{"compound": "Fr₂NiH₄", "space_group": "I4/mmm, no. 139", "method": "HSE06", "electron effective mass [electron masses]": 0.53}
{"compound": "CdGaAsS", "space_group": "R3m", "method": "HSE06", "electron effective mass [electron masses]": 0.09}
{"compound": "β-NaS", "method": "r2SCAN", "electron effective mass [electron masses]": 0.52}
{"compound": "InGaAl₄P₆", "space_group": "P1, no. 1", "method": "PBEsol", "remark": "doubtful", "electron effective mass [electron masses]": 0.33}
{"compound": "CsRb2K2LiBi2", "space_group": "R-3m", "method": "mBEEF", "electron effective mass [electron masses]": 0.14}
{"compound": "Mg2AlGa3Te8", "space_group": "C2", "method": "PBEsol", "electron effective mass [electron masses]": 0.46}
{"compound": "BaSr3Pd4Te4", "space_group": "C2", "method": "r2SCAN", "remark": "doubtful", "electron effective mass [electron masses]": 0.61}
{"compound": "CsMgAgS₂", "space_group": "Cmme, no. 67", "method": "optB88-vdW", "remark": "doubtful", "electron effective mass [electron masses]": 0.56}